First-principles data

[GGA-PBEsol] PbBiO2F (space group #11): calculated bandgap energy = 2.2 eV
[DFT-LDA] HfCuGe (space group P63mc), on the lattice of HfCuSn: calculated bandgap energy = 0.0 eV
[HSE] Zr3Rh (space group Pm-3n) (remark: without LO-TO splitting): highest-frequency Γ mode without LO–TO splitting = 235 cm^-1
[PET-OMat-S (machine-learned potential)] NaScOsH6 (space group #216), at 8 GPa (remark: without LO-TO splitting): highest-frequency Γ mode without LO–TO splitting = 2031 cm^-1